Calculated properties

compound, case, theory, remark, result
α-cristobalite SiO2(101) with 4.9 single silanols per nm², "reaction O-Si(NMe2)3* + H2O → O-Si(NMe2)2(OH)* + HNMe2 (co-reactant's ligand exchange; following O-H* + Si(NMe2)4 → O-Si(NMe2)3* + HNMe2; the grafted Si is bonded to one O of the surface), 1.63 nm² cell", transition-state theory on r2SCAN+rVV10, this method missed its lab check on barriers, log10 of the first-order rate constant in s⁻¹ for barrier crossing from the adsorbed state at 300 °C 2.0; log10 of the first-order rate constant in s⁻¹ for barrier crossing from the adsorbed state at 400 °C 3.4
β-Si3N4(0001) with 6.0 NH2 and 6.0 NH per nm², "reaction N-H* + VCl4 → N-VCl3* + HCl (first ligand exchange), 1.50 nm² cell", transition-state theory on r2SCAN+rVV10, this method missed its lab check on barriers; a lower path may exist, "log₁₀ of the first-order rate constant for reaction from the adsorbed state, in s⁻¹, at 300 °C 5.7; log₁₀ of the first-order rate constant for reaction from the adsorbed state, in s⁻¹, at 400 °C 6.8"